DFT results

| Compound | Space group | Case | Method | Result |
|---|---|---|---|---|
| ScGaN2 | P4/nmm | - | SOGGA11 | volume 10.5 Å3/atom |
| beta-tin | - | (110) biaxial strain, ε = +1% | PET-OMAD-S (machine-learned potential) | lowest q = 0 optical phonon frequency ν<sub>opt</sub> (minus sign if imaginary) 40.84 cm^-1 |
| MoNi2Al | P4/mmm | - | AM05 | theoretical band gap 0.00 eV |
| Ga<sub>2</sub>Li<sub>2</sub>S<sub>3</sub>Se | R3m, no. 160 | - | rVV10 | density of states within about 0.2 eV of the Fermi energy 0.682 states/eV per atom |